Calculated properties

Co₂Fe (C2/c); PBEsol; mean distance from the Co site to its 12 nearest neighbours 2.473 Å